Computed values

Formula & Space group & Case & Theory & Remark & Effective mass of electrons [m₀] & experiment \\
\hline
AlYO$_3$ & P3m1 & - & DFT (LDA) & - & 0.39 & - \\
Ba4InNbO8 & C2/m & +3% biaxial strain in the (100) plane, other dimensions held & DFT (r2SCAN) & doubtful & 2.08 & - \\
ordered Sn$_{0.25}$Ge$_{0.25}$Si$_{0.5}$O$_2$ & Pm & - & DFT (PBE) & - & 0.31 & - \\
In$_4$AlGaN$_6$ & Cm & - & LAK & - & 0.13 & - \\
PbZrO3 & P4mm & -2% biaxial strain in the (001) plane & DFT (PBEsol) & - & 0.33 & - \\
ordered In$_{1.5}$Ga$_{0.5}$O$_3$ & R3 & (0001) in-plane biaxial strain of +1.5%, no out-of-plane cell relaxation & DFT (PBEsol) & - & 0.15 & - \\
Li2HfF6 & P-31m & - & DFT (PBE) & doubtful & 4.20 & - \\
TiSiO$_4$ & I4$_1$md & - & AM05 & - & 1.91 & - \\
2H-AlP & - & using the GaP cell parameters & PBE+D3(BJ) & - & 0.31 & - \\
ScGaGeSiO$_7$ & P1 & under biaxial strain of -1% in the (001) plane & DFT (r2SCAN) & - & 0.48 & - \\
ordered Hf$_{0.5}$Ti$_{0.5}$NCl & Pmm2 & - & DFT (r2SCAN) & doubtful & 0.52 & - \\
ordered AlP$_{0.5}$Sb$_{0.5}$ & R3m & -3% axial strain in the [0001] direction & WC & - & 0.15 & - \\
PbGeSSe & Pmc2$_1$ & (010) in-plane biaxial strain of -1.5%, no out-of-plane cell relaxation & PW91 & doubtful & 0.21 & - \\
ordered Mg$_{0.25}$Zn$_{0.75}$S$_{0.25}$Se$_{0.75}$ & Pm & - & DFT (r2SCAN) & - & 0.16 & - \\
Na2PdC2 & P-3m1 & +2% biaxial strain in the (0001) plane & DFT (PBE) & - & 0.23 & - \\
VAsO$_5$ & P$\bar{1}$ & under biaxial strain of +1% in the (001) plane & DFT (LDA) & doubtful & 5.23 & - \\
ordered RbTa$_{0.5}$Nb$_{0.5}$O$_3$ & Pmm2 & - & DFT (PBEsol) & doubtful & 0.49 & - \\
TiO$_2$ & Pnma & (001) in-plane biaxial strain of +3%, no out-of-plane cell relaxation & GFN1-xTB (tight binding) & doubtful: it relaxed to a cell whose proportions differ from the given one's by over 8% & 2.44 & unstrained TiO2 (anatase, I41/amd): electron mass 1 m_e (smallest effective mass, slightly oxygen-deficient) \\
In$_2$AlP$_2$As & P3m1 & - & WC & - & 0.06 & - \\
CdZn$_2$S$_3$ & P3m1 & under biaxial strain of -0.8% in the (0001) plane & mBJ & - & 0.28 & - \\
HfGeO4 & P-421m & - & DFT (LDA) & - & 0.39 & - \\
GaAlBP$_3$ & P3m1 & - & DFT (r2SCAN) & - & 0.44 & - \\
WSeTe & - & sheet & rev-vdW-DF2 & - & 0.38 & - \\
LiLaTi$_2$O$_6$ & I$\bar{4}$2m & P = 6 GPa & DFT (r2SCAN) & doubtful & 0.78 & - \\
Na2TaNbO6 & R3 & +0.5% uniaxial strain along [0001] & DFT (PBE) & - & 0.75 & - \\
wurtzite ZnSe & - & P = 2 GPa & DFT (LDA) & - & 0.11 & ZnSe (zincblende) at ambient pressure: electron mass 0.17 m_e (density-of-states) \\
ordered Ge$_{0.75}$Si$_{0.25}$ & R3m & - & GFN1-xTB (tight binding) & doubtful: the gap is so narrow that the bands may be inverted & 0.25 & - \\
LiCaHfNbO$_6$ & F$\bar{4}$3m & - & DFT (PBEsol) & - & 0.49 & - \\
SbNbS$_4$ & I$\bar{4}$ & - & DFT (PBEsol) & - & 0.88 & - \\
As & - & nanosheet, +1% in-plane uniaxial strain perpendicular to the shortest lattice vector & DFT (PBEsol) & doubtful: the gap is so narrow that the bands may be inverted & 0.40 & - \\
Ba2ZrTiO6 & Fm-3m & at 7.5 GPa & DFT (LDA) & - & 0.57 & - \\
ZrSn4S8Se2 & P3m1 & - & r²SCAN+rVV10 & - & 0.59 & - \\